First-principles data

We ran HSE06@PBE on the (11-20) surface of YInN2 (R-3m) (6.9 Å film) and found that its electron affinity is 3.43 eV.
We ran DFT (PBEsol) on a two-dimensional (2D) nanosheet of PbBr2 (lead bromide) (P6_3mc) (thickness of 2 layers) and found that its electron affinity is 4.07 eV.
When ordered Mg0.5Cd0.5Te(11-20) (P3m1) (thickness t = 9.3 Å) is calculated with DFT (PBE), the electron affinity is 3.67 eV.
We ran PBEsol+D3(BJ) on the (110) face of MgO (magnesium oxide) (thickness t = 9.0 Å) and found that its electron affinity is 2.68 eV. As measured, MgO (Fm-3m) has an electron affinity of 1.2 eV.
When the (11-20) face of LiAlS2 (lithium aluminum disulfide) (P3m1) (thickness t = 11.3 Å) is calculated with PBEsol+D3, the electron affinity is 3.59 eV.
We ran PBE+D3(BJ) on a two-dimensional (2D) nanosheet of Bi4Sb2Te9 (Cm) (number of layers: 1) and found that its electron affinity is 4.25 eV.
We ran DFT (r2SCAN) on monoclinic zirconia(010) (thickness t = 10.5 Å) and found that its electron affinity is 1.24 eV. Experimentally, ZrO2 (phase not stated) has an electron affinity of 2.4 eV.
We ran HSE06@PBE on a sheet of Mo2S3Se (Pm) (2 layers) (remark: doubtful) and found that its electron affinity is 3.56 eV.
When the (010) face of CsI3 (cesium triiodide) (Pnma) (thickness t = 10.2 Å) is calculated with DFT-LDA, the electron affinity is 4.01 eV.
When the (110) surface of zinc-blende GaAs (F-43m) (8.1 Å film) is calculated with HSE06@PBE, the electron affinity is 3.66 eV. In the lab, the (110) surface of GaAs (F-43m) shows an electron affinity of 4.07 eV (single crystal, (110) face, photoelectric threshold minus gap).
When a two-dimensional (2D) nanosheet of HfNCl (hafnium nitride chloride) is calculated with DFT-LDA, the electron affinity is 4.75 eV.
We ran DFT (r2SCAN) on the (11-20) surface of Ge4Si3C (P3m1) (7.5 Å film) and found that its electron affinity is 4.58 eV.
We ran PBE+D4 on ordered Ga0.5Al0.5N(11-20) (P3m1) (thickness t = 9.4 Å) and found that its electron affinity is 3.44 eV.
When a two-dimensional (2D) nanosheet of ordered TiNCl0.5Br0.5 (R3m) (number of layers: 1) is calculated with rSCAN (remark: doubtful), the electron affinity is 5.37 eV.
We ran r²SCAN+rVV10 on a thin film exposing the (11-20) face of GeTe (germanium telluride) (~8 Å thick, outermost Ge replaced by Pb) and found that its electron affinity is 3.61 eV.
We ran rev-vdW-DF2 on a sheet of In2SeS (R3m) (4 layers) (remark: doubtful) and found that its electron affinity is 4.88 eV.
We ran DFT (PBE) on In2NP(11-20) (P3m1) (thickness t = 5.8 Å) and found that its electron affinity is 4.61 eV.
When a thin film exposing the (101) face of GeO2 (germanium dioxide) (~7 Å thick, outermost O replaced by Se) is calculated with DFT (PBEsol), the electron affinity is 4.57 eV.
When YScInN3(110) (I4mm) (thickness t = 9.4 Å) is calculated with DFT-LDA, the electron affinity is 3.23 eV.
When a two-dimensional (2D) nanosheet of GeBiSbTe4 (R3m) (number of layers: 1) is calculated with DFT-LDA (remark: doubtful), the electron affinity is 4.35 eV.
When a two-dimensional (2D) nanosheet of ordered B2CSe0.5S0.5 is calculated with DFT (PBE) (remark: doubtful), the electron affinity is 3.23 eV.
When SnSi2(101) (I4_1/amd) (8.0 Å thick hydrogen-passivated film) is calculated with AM05, the electron affinity is 3.53 eV.
We ran PBE+D3(BJ) on a two-dimensional (2D) nanosheet of Hf4PtS8Se2 (Cm) (number of layers: 1) and found that its electron affinity is 4.97 eV.
We ran HSE06@PBE on a thin film exposing the (001) face of PbSe (lead selenide) (approximately 9 Å thick) and found that its electron affinity is 3.50 eV.
We ran PBE+D3(BJ)+SOC on zinc blende magnesium selenide(110) (F-43m) (thickness t = 12.6 Å) and found that its electron affinity is 3.50 eV.
When CsInSe3(100) (P2_1/c) (thickness t = 8.0 Å) is calculated with HSE06@PBE, the electron affinity is 2.56 eV.
We ran HSE06@PBE on Ge2SiN4(010) (P2_1/m) (thickness t = 6.1 Å) and found that its electron affinity is 4.51 eV.
When the (100) surface of rutile HfO2 (P42/mnm) (4.9 Å film) is calculated with HSE06@PBE, the electron affinity is 3.01 eV. In experiments on HfO2 (phase not stated), the electron affinity is 2.5 eV.
We ran HSE06@PBE on the (110) face of C (carbon) (Fd-3m) (5.0 Å thick hydrogen-passivated film) and found that its electron affinity is 0.92 eV.
We ran DFT (PBEsol) on the (11-20) surface of B3BiAsSb (P3m1) (3.7 Å film) and found that its electron affinity is 4.03 eV.
We ran HSE06@PBE on a thin film exposing the (11-20) face of Cd2PCl (thickness ≈ 9 Å, indices referred to the ordered cell, Bi substituted for the outermost P) and found that its electron affinity is 3.78 eV.
When ordered Mg0.75Zn0.25O(110) (P4/mmm) (thickness t = 4.2 Å) is calculated with PBE+D3(BJ), the electron affinity is 2.59 eV.